Simulation summary

Task: estimate the HSE06 result for V_O near the m-HfO$_{2}$(001)/a-SiO$_{2}$ interface (0.5 Å into the monoclinic HfO2 from interface 2, at a site bonded to 2 Hf + 1 Si) (remark: one site in one model).
Answer: total spin magnetization in charge state 0 0.00 μ_B and minimum Si-Hf distance across the vacancy (q = 0) 2.79 Å

Task: estimate the RPBE on r²SCAN geometries result for As substituting for Nb at the unstable stacking fault for 1/2[1$\bar{1}$1] slip on (110) in Nb (space group #229) (remark: not checked against measurements).
Answer: segregation energy at the site closest to the fault plane (negative = bound) -0.285 eV

Q: What does rev-vdW-DF2 on r²SCAN+rVV10 geometries give for the reaction Ti-O + H2 → Ti-H + H-O of one molecule with one Ti-O bond in amorphous TiO2 (at one 1.92 Å bond picked as typical, with the attacked Ti bonded to 6 O, and the leaving O to 3 Ti at angles of 97° and 155° to the bond) (remark: barely checked against measurements; a learned potential made the glass; other bonds change too; probably about 0.2 eV too low, to judge by coupled cluster on molecules; the search is unsure in glasses with a metal; reducing the cations instead may be far more favourable; the attacked bond doesn't fully break)?
A: The transition state energy E$_{TS}$ (referenced to the free gas and pristine glass) is 2.17 eV and the barrier to reaction from the molecule's energetically most favourable state beside the bond is 1.47 eV.

Task: estimate the PBE0-D3(BJ) on r²SCAN+rVV10 geometries result for the reaction Si-O + HF → Si-F + H-O of one molecule with one Si-O bond in densified amorphous SiO2 (lowest found in a search over such bonds) (remark: barely checked against measurements; the glass is a bond-switching model; probably about 0.2 eV too low, to judge by coupled cluster on molecules).
Answer: transition state energy E$_{TS}$ (referenced to the free gas and pristine glass) 0.37 eV

Q: What does HSE06 on r²SCAN geometries give for an In atom (bonded to 5 O at 2.03 to 2.39 Å) in amorphous In-Ga-Zn-O (In:Ga:Zn = 2:1:1) (pristine, quenched model 6) (remark: such values missed their lab check, which had only other elements; a learned potential made the glass)?
A: The ¹¹⁵In NQCC (C_Q) is 190 MHz.

Q: What does ωB97M-V without VV10//ωB97X-D3(BJ) give for gaseous MoCl2Br3 (name: tribromodichloromolybdenum) (remark: not checked against measurements)?
A: The isotropic static electronic polarizability is 21.6 Å3.

Q: What does PBEsol give for aluminum-doped tetragonal Hf$_{0.5}$Zr$_{0.5}$O$_{2}$ (space group P42/nmc) with Al on 6.25% of its cation sites and compensating vacancies on 1.56% of its O sites (film constrained in plane to the (111) net of the polar phase, biaxially strained by +1%, own lowest-energy orientation, alloy modeled by one Hf$_{15}$Zr$_{15}$Al$_{2}$O$_{63}$ SQS) (remark: the same calculation in r2SCAN+rVV10 missed its lab check; the tetragonal cell is distorted, and is tetragonal only on average)?
A: The ΔE vs. polar Pca21 film is 16.4 meV per formula unit.

Task: estimate the harmonic transition-state theory on r²SCAN+rVV10//rev-vdW-DF2 result for the reaction Ni(tmeda)(C2H5)Cl* → Ni(tmeda)(C2H4)Cl* + H* on Al/Ni-terminated NiAl(110) (tmeda: tetramethylethylenediamine) (remark: the same calculation in rev-vdW-DF2 missed its lab check on barriers).
Answer: log10 of the forward rate constant in s⁻¹ at 200 °C -0.5, log10 of the forward rate constant in s⁻¹ at 300 °C 1.7 and log10 of the forward rate constant in s⁻¹ at 400 °C 3.3

Task: estimate the r²SCAN+rVV10 with its own Born charges and ε∞ result for SrZrO$_{3}$ perovskite (monodomain Pnma phase, (110) film biaxially strained by -2%, pseudocubic setting with a ≤ b, fixed-strain response at 0 K) (remark: not checked against measurements).
Answer: static dielectric constant along a 29.9, total (electronic + ionic) dielectric constant along b 29.9 and static permittivity ε$_{c}$ 25.2

Task: estimate the r²SCAN result for an O atom (bonded to 2 In and 1 Zn; to 2 In and 2 Zn without the defect; 3.62 Å from the defect) at an O vacancy holding two H (charge +2; as one H on metal and a hydroxyl; the missing O was bonded to 1 In, 1 Ga and 2 Zn; nearest metals Zn at 1.8 Å, Zn at 2.0 Å, Ga at 2.2 Å, In at 2.9 Å and Zn at 3.3 Å) in amorphous In-Ga-Zn oxide (In:Ga:Zn = 2:1:2) (remark: such values missed their lab check; a learned potential made the glass).
Answer: ¹⁷O C_Q 4.70 MHz and EFG asymmetry parameter η 0.28

Task: estimate the PBEsol on rescaled r²SCAN geometries result for a free-standing (10$\bar{1}$0) nanofilm (thickness 0.47 nm) of Os (space group #194) (4 atomic planes, both surfaces ending in Os 0.79 Å above the adjacent plane as cut) (remark: not checked against measurements).
Answer: E − E$_{bulk}$ per atom at 0 K 1.322 eV atom⁻¹ and (E − E$_{bulk}$)/A at 0 K (A the nominal surface area) 3.60 J/m²

Task: estimate the r²SCAN ΔSCF on r²SCAN+rVV10 geometries result for an O atom (bonded to H and O) of intact adsorbed H2O2 on pristine (010) facet of Pnma NiSi (smallest lattice constant b) (at a coverage of 0.89/nm²) (remark: its lab check passed, but had no case like this; the thin slab distorts; the surface is metastable, as it has a lower form; at best metastable, as a reacted form is lower).
Answer: binding energy of the O 1s photoemission line (zero at the Fermi level, calibrated using one measured line) 531.75 eV

Q: What does PBEsol on HSE06 geometries give for Cu substituting for Hf in monoclinic HfO$_{2}$ (space group #14) (charge 0, spin 1/2, about C1 symmetry, nucleus: Hf with 7 O at 2.06 to 2.16 Å, 2.06 Å from the atom with the most spin) (remark: a lower, rearranged state exists)?
A: The Voronoi spin population of the atom is -0.014 electrons.

Task: estimate the RPBE//r²SCAN+rVV10 result for the reaction Al* + F* + Sn(acac)2(g) → Al(acac)* + SnF(acac)(g) at a top Al atom (originally bonded to 3 N and 3 F) on AlN(0001), with three F for every four top Al atoms (1.33 nm² cell) (remark: not checked against measurements; the polar slab has an unscreened field).
Answer: reaction energy for uptake of the ligand -1.64 eV

Task: estimate the LAK on r²SCAN geometries result for an O atom (bonded to 2 In and 2 Ga; 3.68 Å from the defect) at an O vacancy holding one H (charge -1; as H on metal; the missing O was bonded to 3 In and 1 Zn; nearest metals In at 1.9 Å, In at 2.2 Å, In at 2.2 Å, In at 2.4 Å and Zn at 2.9 Å) in amorphous In-Ga-Zn-O (In:Ga:Zn = 4:2:3) (remark: such values missed their lab check; a learned potential made the glass; it may ionize in a larger cell; metals trap two of the electrons, and in HSE06 such forms are almost never as stable as charge +1).
Answer: ¹⁷O C_Q 1.59 MHz

Q: What does r²SCAN give for boron at the coincidence-lattice interface of iridium (111) with the aluminum-terminated (0001) face of α-phase Al$_{2}$O$_{3}$ (energetically preferred interstitial site, solute coverage of one atom per 0.77 nm², surface unit cells matched 3:1, relative rotation 30°, -1.1% and -1.1% strain on Al$_{2}$O$_{3}$) (remark: not checked against measurements; an idealized interface, with no sites tried inside the Al2O3; the cell's two interfaces act on each other across the thin layer)?
A: The energy of the segregated solute minus that of the solute on an interstitial site in bulk Ir is -1.36 eV.

Task: estimate the rev-vdW-DF2 result for the reaction Ni(tmeda)Cl2(g) + 5/2 SiH3CH3(g) → NiSi2(s) + tmeda(g) + 1/2 SiCl4(g) + 5/2 H2(g) + 5/2 CH4(g) (tmeda: tetramethylethylenediamine) (remark: this method missed its lab check, putting depositions too far uphill).
Answer: ΔE$_{elec}$ of reaction -2.98 eV, Gibbs reaction energy at 200 °C, all gases at 1 bar each -4.63 eV, Gibbs reaction energy at 300 °C, all gases at 1 bar each -4.96 eV and Gibbs reaction energy at 400 °C, all gases at 1 bar each -5.29 eV

Task: estimate the r²SCAN molecular dynamics result for the recoil ejection of H from the surface of HF-modified Si(100) (5.1 HF nm⁻² added to the bare p(2×2) buckled-dimer surface) (3.707 eV H recoil perpendicular to and away from the surface, outermost site, 1 H–Si surface bond, cell area 1.18 nm², 0 K, one run).
Answer: local magnetic moment in the atomic spheres of the H at 2.14 fs 0.00 μ_B, local magnetic moment in the atomic spheres of the H at 4.98 fs 0.00 μ_B, local magnetic moment in the atomic spheres of the H at 9.32 fs 0.33 μ_B and local magnetic moment in the atomic spheres of the H at 15.59 fs 0.36 μ_B

Task: estimate the harmonic transition-state theory on optB88-vdW//rev-vdW-DF2 result for the reaction CHCHC(CHC)CHC* → CCHCCHC* + C2H2* on Ni(111) (remark: the same calculation in rev-vdW-DF2 missed its lab check on barriers).
Answer: log10 of the forward rate constant in s⁻¹ at 200 °C 3.7, log10 of the forward rate constant in s⁻¹ at 300 °C 5.4, log10 of the forward rate constant in s⁻¹ at 400 °C 6.6 and log10 of the reverse rate constant in s⁻¹ at 300 °C, per site at unit coverages 4.1

Task: estimate the RPBE//rev-vdW-DF2 result for N$_{2}$H$_{4}$ on Mo(110) with 12.5 preadsorbed NH per nm² (periodic surface cell of 1.12 square nanometres) (remark: the same calculation in rev-vdW-DF2 missed its lab check on clean surfaces).
Answer: chemisorption or physisorption energy (negative if bound) 0.17 eV and change in E$_{ads}$ with respect to the pristine surface (positive = less strongly bound) 1.08 eV

Q: What does HSE06 ΔSCF on r²SCAN+rVV10 geometries give for a surface Si atom (bonded to Si and 2 Ge, and to Ru of the adsorbate; 0.2 Å above the adsorbate-free surface's top heavy atom) beside reacted (benzene)(1,3-cyclohexadiene)ruthenium (turned into C12H15Ru (with H from the slab, on Si)) on Si0.5Ge0.5(100)-(2×1), with one H on each dimer atom (coverage 0.82 per nm²) (remark: its lab check passed, but had no case like this; one random arrangement of the alloy; other products may be lower)?
A: The binding energy E$_{b}$ of the silicon 2p3/2 level with respect to the vacuum level of the surface without adsorbates (calibrated to one measured line) is 104.19 eV and the Si 2p3/2 chemical shift referenced to the substrate's own Si 2p3/2 line is 0.19 eV.

Q: What does ωB97M-V/SMD//B3LYP-D4 give for the second intermediate in the aqueous cleavage of the Hf-N bond of Hf(OH)3-NH2 (a cluster model of the oxidised surface of a nitride of Hf) by HF2⁻ (3 further explicit waters, etchant at 1 mol/L, a path on which the metal first binds the new group; at this point: with the bond whole and a new group other than water on the metal)?
A: The WBI(Hf–N_leaving) is 0.32, the IAO net charge q(Hf) of the central atom is 1.75 e and the intrinsic atomic orbital (IAO) charge of the departing nitrogen is -0.80 e.

Q: What does LDA give for rutile TiO$_{2}$ with 1 Ti replaced by Zr in a supercell of 8 formula units (film orientation: (001), biaxial strain: -2%, SG: C2, axes: ideal rutile cell, a ≤ b) (remark: not checked against measurements; functionals disagree on whether it's polar; undoped rutile TiO2 comes out much too soft; includes local shifts around the defects)?
A: The site-averaged Ti polar displacement δ$_{a}$ is 0.005 Å, the avg. Ti polar shift ∥ b is 0.005 Å and the average polar displacement of Ti along c is 0.000 Å.

Task: estimate the r²SCAN result for As substituting for N neighboring As substituting for N in wurtzite GaN (space group #186) (charge state +2) (remark: such values missed their lab check, which had only other elements).
Answer: initial-state ΔBE(Ga 2p) vs. defect-free crystal (single atom at r = 2.0 Å from defect center) 1.87 eV, mean initial-state Ga 2p binding energy shift of 4 atoms at 2.8 Å from the defect centre, relative to the pristine crystal 0.95 eV and mean initial-state Ga 2p binding energy shift of 2 atoms at 3.6 Å from the defect centre, relative to the pristine crystal 1.33 eV